Calculated properties

HfO$_3$Sr (#167) was studied in r²SCAN, where its cell length a equals 5.801 Å and its unit-cell edge length c equals 14.11 Å. A neutral P-on-As antisite (site 2 of 3) in Ga4Al2P3As3 (Pm) (24-atom cell) was studied in DD-RSH-CAM, where its theoretical widest DOS gap near the Fermi level E$_F$ equals 2.000 eV and its theoretical ε(lowest unoccupied) − ε(highest occupied) equals 2.000 eV. The (110) surface of Al$_2$RhTa (#123) (t$_{film}$ = 16.5 Å) was studied in SOGGA, where its electron work function equals 4.49 eV. AlIn$_2$Sb$_3$ (#44) was studied in r²SCAN, where its theoretical direct gap E$_g$,dir equals 0.632 eV. Within GGA-PBEsol, a neutral vacancy on the N sublattice (VN) (site 2 of 4) in Al$_3$Ga$_2$N$_4$P (#160) (periodic cell with 30 atoms) (remark: doubtful: it relaxed to a cell whose proportions differ from the given one's by over 8%) is found to have a DOS within ~0.4 eV of E$_F$ of 0.153 states/eV per atom. Within mBEEF, the neutral B interstitial (B$_{\mathrm{i}}$) in Cu$_4$Pt$_3$ (#146) (periodic cell with 28 atoms) is found to have a DOS within ~0.4 eV of E$_F$ of 0.524 states/eV per atom. The neutral O interstitial (O$_{\mathrm{i}}$) in GaNi$_6$Ta (#187) (periodic cell with 24 atoms) was studied in GGA-PBEsol, where its DOS within ~0.4 eV of E$_F$ equals 0.579 states/eV per atom. Within AM05, AlGa$_5$N$_3$P$_3$ (#8) is found to have a theoretical ε(lowest unoccupied) − ε(highest occupied) of 0.115 eV. The (100) surface of BaCa$_4$Sr$_8$ (#87) (t$_{film}$ = 22.1 Å) was studied in HSE03, where its electron work function equals 2.58 eV. Within r²SCAN, the neutral Li interstitial (Li$_{\mathrm{i}}$) in LaNbO$_8$Zr$_2$ (#82) (periodic cell with 24 atoms) is found to have a largest displacement of a host atom of 0.223 Å. Within rVV10, a sheet of CrSCl (Pmmn) (2 layers) is found to have a CBM depth below vacuum of 5.80 eV. Within GGA-PBEsol, the (11$\bar{2}$0) surface of AgAuLaPd (#160) (t$_{film}$ = 9.2 Å) is found to have an electron work function of 4.01 eV.